First-principles data

At the r²SCAN level, Zr2N in I41/amd shows a magnetic moment per atom of 0.0 μB/atom.
At the r²SCAN level, BaHf6N9 in P2/m, #10 shows a calculated E_g of 0.0 eV.
According to r²SCAN, Ti2SiC MAX phase has a ρ_calc of 4.36 g cm⁻³, an energy relative to the most stable decomposition products of 35 meV atom⁻¹ and a density of states at the Fermi level of 0.37 per eV per atom.
At the r²SCAN level, La2NiCu2(20-1) in C2/m, #12 (no spin) shows a workfunction of 2.7 eV.
At the r2SCAN+rVV10 level, Pt2MoP7F24(11-23) in R3m, #160 shows a surface energy γ of 0.1 J/m^2.
At the r2SCAN, from the Fermi surface level, Ru5ZnAl7 in P4/nmm, #129 shows an average plasma frequency of 4.12 eV.
At the r2SCAN+rVV10 level, Li7BiTe2 in Immm shows a modulus of elasticity in shear of 22 GPa and a tensile modulus of 51 GPa.
According to r²SCAN, Pb3Zr2TiO9 in P3m1 has a cell volume per atom of 14 Å3/atom.